Cs2AuBr7 (I4/mmm); HSE06 hybrid DFT; atomic volume: 39.6 A^3/atom
MgAu2AgAl2 (P-3m1); EAM (force field); atomic volume: 18.1 A^3/atom
Hg2GeTe4 (Fmm2); PET-MAD-S 1.6 (machine-learned potential); atomic volume: 35.3 A^3/atom
Ga2STe2 (Cm); HSE06 hybrid DFT; atomic volume: 29.4 A^3/atom